Simulation summary

With r2SCAN meta-GGA, we obtain for the Y-Au-Cd compound YAu2Cd (Fm-3m, #225) a net moment of 0.00 μB per atom.

With r²SCAN+rVV10, we obtain for cotunnite-type CaCl2 (Pnma) a net moment of 0.00 μB per atom.

With r²SCAN+rVV10, we obtain for magnesium gallium bismuth telluride (MgGaBiTe) (Pmm2, #25) a net moment of 0.00 μB per atom.

With DFT (PBE), we obtain for KBF4 (Cc, #9) a net moment of 0.00 μB per atom.

Calculations on silver tantalum oxide (AgTaO3) (R-3c, #167) with r²SCAN+rVV10 yield a net moment of 0.00 μB per atom.

Calculations on thallium mercury cadmium telluride (Tl2Hg2CdTe4) (Cc, #9) with r²SCAN+rVV10 yield a net moment of 0.00 μB per atom.

With r2SCAN meta-GGA, we obtain for the Li-Rh-Cd-In compound Li2RhCdIn (R-3m, #166) a net moment of 0.00 μB per atom.

Calculations on magnesium indium sulfide (MgIn2S4) (Imma, #74) with DFT (PBE) yield a net moment of 0.00 μB per atom.

With r2SCAN meta-GGA, we obtain for barium uranium titanium nitride (BaU2TiN5) (Immm, #71) a net moment of 0.33 μB per atom.

Calculations on Ca2WPN5 (P2, #3) with DFT (PBEsol) yield a net moment of 0.00 μB per atom.

Calculations on Mn2Fe2Rh4B (P4/mmm) with r2SCAN meta-GGA yield a net moment of 1.79 μB per atom.

Calculations on the Li-Pr-Pt-Sn compound LiPrPtSn (F-43m, #216) with DFT (PBE) (remark: 4f moments left out) yield a net moment of 0.00 μB per atom.

With r2SCAN meta-GGA, we obtain for MgAlSiN3 (P2_1, #4) a net moment of 0.00 μB per atom.

With r2SCAN meta-GGA, we obtain for NaB2F7 (Cm, #8) a net moment of 0.00 μB per atom.

With r2SCAN meta-GGA, we obtain for thorium manganese hydride (ThMn2H6) (Imm2, #44) a net moment of 0.00 μB per atom.

With r2SCAN meta-GGA, we obtain for the Y-Hf-Ta-Ga compound YHf4TaGa4 (Pm, #6) a net moment of 0.14 μB per atom.